a single adsorbed Cu atom on Cu(111) surface-alloyed with Ir to 25% of the top layer was studied in r2SCAN+rVV10 (remark: not checked against measurements; the added element's arrangement is assumed), where its E_d (hopping, easiest direction) equals 0.291 eV.

Within RPBE, a V monomer on Co(0001) (remark: the same calculation in r2SCAN+rVV10 missed its lab check on barriers; functionals disagree on its spin) is found to have an E_d (hopping, easiest direction) of 0.202 eV.

a single Mo adatom on the W(110) surface whose outermost layer is one-quarter Zn was studied in RPBE (remark: not checked against measurements; the added element's arrangement is assumed), where its E_d (hopping, easiest direction) equals 1.689 eV.

Within RPBE, Si_1 on Ir(111) (remark: the same calculation in r2SCAN+rVV10 missed its lab check on barriers) is found to have an E_d (hopping, easiest direction) of 0.306 eV.

Within r2SCAN+rVV10, a single Ru adatom on the Mo(110) surface whose outermost layer is one-quarter Zn (remark: not checked against measurements; the added element's arrangement is assumed) is found to have an E_d (hopping, easiest direction) of 1.192 eV and a barrier for replacement of a surface-layer atom by the adatom (exchange process) of 1.002 eV.

an isolated Mo adatom on Ru(0001) under 1.5% biaxial tensile strain was studied in RPBE (remark: not checked against measurements), where its E_d (hopping, easiest direction) equals 0.547 eV.

an isolated Mo adatom on Rh(111) under 3% biaxial compressive strain was studied in PBEsol (remark: not checked against measurements), where its E_d (hopping, easiest direction) equals 0.359 eV.

Within PBEsol, a single Mo adatom on Ta(110) with Cu in a quarter of its top layer (remark: not checked against measurements; the added element's arrangement is assumed) is found to have an E_d (hopping, easiest direction) of 1.313 eV and a barrier for replacement of a surface-layer atom by the adatom (exchange process) of 0.575 eV.